DFT results

MgIn2ZnSn2 (Ibam) / r2SCAN+rVV10 / near-Fermi-level density of states (DOS, window half-width ≈ 0.4 eV): 0.346 states/eV per atom
Pd$_{13}$Tl$_9$ (P$\bar{3}$m1, #164), $\mathrm{Va_{Pd}}$[0] center (site 4 of 4), 44-atom supercell / r2SCAN / near-Fermi-level density of states (DOS, window half-width ≈ 0.4 eV): 0.355 states/eV per atom
Sr$_2$Cu$_4$AsSb$_3$ (P$\bar{4}$m2, #115), $\mathrm{Sb_{Cu}}$[0] center (site 2 of 3), 30-atom supercell / r2SCAN / near-Fermi-level density of states (DOS, window half-width ≈ 0.4 eV): 0.258 states/eV per atom
LaY$_4$Bi$_4$Sb (Immm, #71) / vdW-DF-C09 / near-Fermi-level density of states (DOS, window half-width ≈ 0.4 eV): 0.183 states/eV per atom
HfZrNb$_2$Sn$_2$ (I4mm, #107), $\mathrm{Al_{Sn}}$ center (next to 4 Hf, 4 Nb and 1 Zr), substituted fraction x = 1/10 / r2SCAN / near-Fermi-level density of states (DOS, window half-width ≈ 0.4 eV): 0.593 states/eV per atom
MgMo2Si2 (P4/mbm) / r2SCAN-L / near-Fermi-level density of states (DOS, window half-width ≈ 0.4 eV): 0.222 states/eV per atom
MnCo$_4$Ga$_3$ (R$\bar{3}$m, #166), $\mathrm{Ru_{Co}}$ center (8-fold site), substituted fraction x = 1/16 / r2SCAN (remark: doubtful: the average over energy may be far from the value at the Fermi level itself, and can even change the other way) / near-Fermi-level density of states (DOS, window half-width ≈ 0.4 eV): 0.550 states/eV per atom / spin polarization around the Fermi energy: 8.34 %
W$_3$GaAl$_3$Ge$_2$ (C2, #5), $\mathrm{C_{i}}$[0] center, 27-atom supercell / PBEsol / near-Fermi-level density of states (DOS, window half-width ≈ 0.4 eV): 0.385 states/eV per atom
CaPt$_2$In$_7$ (I4/mmm, #139), $\mathrm{Va_{In}}$[0] center (12-fold site), 30-atom supercell / SOGGA / near-Fermi-level density of states (DOS, window half-width ≈ 0.4 eV): 0.431 states/eV per atom
WAs$_2$ (tungsten diarsenide) (C2/m, #12), $\mathrm{Cl_{As}}$ center (8-fold site), substituted fraction x = 1/24 / HSE06 / near-Fermi-level density of states (DOS, window half-width ≈ 0.4 eV): 0.285 states/eV per atom
Ti$_3$Ru$_2$Au (P4/mmm, #123), $\mathrm{Ti_{Au}}$[0] center, 24-atom supercell / LDA / near-Fermi-level density of states (DOS, window half-width ≈ 0.4 eV): 0.809 states/eV per atom
Mg$_2$HfIn (P4/mmm, #123), $\mathrm{Zr_{Hf}}$ center, substituted fraction x = 1/8 / BEEF-vdW / near-Fermi-level density of states (DOS, window half-width ≈ 0.4 eV): 0.469 states/eV per atom
V2MoCo (Fm-3m) / r2SCAN+rVV10 / near-Fermi-level density of states (DOS, window half-width ≈ 0.4 eV): 0.767 states/eV per atom / spin polarization around the Fermi energy: 43.53 % / highest spin magnetic moment among all atomic sites: 1.333 μ_B
Ca$_2$HfZrSb$_4$ (P2/m, #10), $\mathrm{As_{Sb}}$ center (next to 3 Ca, 1 Hf and 2 Zr), substituted fraction x = 1/16 / PBEsol / near-Fermi-level density of states (DOS, window half-width ≈ 0.4 eV): 0.278 states/eV per atom
MgFeIr$_2$ (Fm$\bar{3}$m, #225) / MS-PBEl / near-Fermi-level density of states (DOS, window half-width ≈ 0.4 eV): 0.525 states/eV per atom / spin polarization around the Fermi energy: 60.05 % / highest spin magnetic moment among all atomic sites: 3.289 μ_B
TaWMo$_2$Se$_8$ (Imm2, #44) / r2SCAN+D3(BJ)-ATM / near-Fermi-level density of states (DOS, window half-width ≈ 0.4 eV): 0.250 states/eV per atom
Hf2NbSnS8 (P2/m), N substituting for S (next to 1 Hf and 2 Sn), 1 in 16 / HSE06+D3(BJ) / near-Fermi-level density of states (DOS, window half-width ≈ 0.4 eV): 0.135 states/eV per atom
Ti$_2$Ni (Fd$\bar{3}$m, #227), $\mathrm{Hf_{Ti}}$ center (6-fold site), substituted fraction x = 1/16 / r2SCAN / near-Fermi-level density of states (DOS, window half-width ≈ 0.4 eV): 1.178 states/eV per atom
Ir$_7$Si (Fm$\bar{3}$m, #225), $\mathrm{Va_{Si}}$[0] center, 32-atom supercell / PBEsol (remark: doubtful: the k-mesh, or the interpolation on it, may be too coarse) / near-Fermi-level density of states (DOS, window half-width ≈ 0.4 eV): 0.871 states/eV per atom
Hf$_3$RhCo$_2$ (P4/mmm, #123), $\mathrm{Co_{Hf}}$[0] center (8-fold site), 24-atom supercell / r2SCAN+rVV10 / near-Fermi-level density of states (DOS, window half-width ≈ 0.4 eV): 0.514 states/eV per atom / spin polarization around the Fermi energy: 42.89 % / total spin magnetic moment of the cell: 11.77 μ_B / highest spin magnetic moment among all atomic sites: 2.208 μ_B
Pd$_5$Al$_6$ (C2/m, #12), $\mathrm{Zn_{Al}}$ center (12-fold site), substituted fraction x = 1/30 / HISS / near-Fermi-level density of states (DOS, window half-width ≈ 0.4 eV): 0.251 states/eV per atom
Nb$_3$Ge (niobium-germanium) (Cmcm, #63) / HSE12s / near-Fermi-level density of states (DOS, window half-width ≈ 0.4 eV): 0.508 states/eV per atom
Sr$_4$IrPd (C2/c, #15) / PBEsol / near-Fermi-level density of states (DOS, window half-width ≈ 0.4 eV): 0.492 states/eV per atom / polycrystalline shear modulus in the Voigt-Reuss-Hill approximation: 10.04 GPa / polycrystalline Young's modulus (Hill): 27.12 GPa / isotropic Poisson ratio (VRH): 0.351 / speed of sound (longitudinal, polycrystalline): 2.749 km s⁻¹ / shear sound speed (polycrystalline): 1.319 km s⁻¹
Zr$_2$Ti$_4$CrN$_7$ (I4/mmm, #139), vanadium substituting for Ti (site 2 of 2), 5% V doping / r2SCAN (remark: not the ground state; doubtful: the cell isn't fully relaxed) / near-Fermi-level density of states (DOS, window half-width ≈ 0.4 eV): 0.390 states/eV per atom / spin polarization around the Fermi energy: -1.21 % / total spin magnetic moment of the cell: 13.4 μ_B / highest spin magnetic moment among all atomic sites: 2.575 μ_B